First-principles data

r2SCAN ΔSCF gives the (Mg_In + Mo_In) complex in bixbyite In2O3 (charge +2, on the In site with 6 O at 2.18 Å and the In site with 6 O at 2.13 to 2.23 Å, atom: Mo with 6 O at 1.82 to 2.16 Å, part of the defect) (remark: such values missed their lab check, which had only other elements; less sure, as charge may have moved towards the hole) a Mo 3d core-level shift with respect to Mo_In in the +3 charge state of -0.37 eV and a final-state contribution to the Mo 3d core-level shift relative to Mo on the In site in charge state +3 of 0.01 eV. PBEsol ΔSCF on r2SCAN geometries predicts that O on S's site next to Ti on Mo's site in 2H-MoS2 (P63/mmc) (2H polytype, at the measured lattice, charge 0, atom: Mo with 1 O at 2.05 Å and 5 S at 2.39 to 2.41 Å, 2.0 Å from the defect) (remark: such values missed their lab check, which had only other elements) has a Mo 3d core-level shift relative to the perfect crystal of -0.04 eV.